First-principles data

## single copper adatom on Mo(110) whose surface layer is a quarter Au
r2SCAN+rVV10 results
remark: the added element's arrangement is assumed
distance to the nearest Mo atom (at its lowest site): 2.53 Å
height above the clean surface's outermost atom (at its lowest site): 1.46 Å
Bader charge (at its lowest site): -0.18 e
magnitude of its Hirshfeld spin moment (at its lowest site): 0.00 μB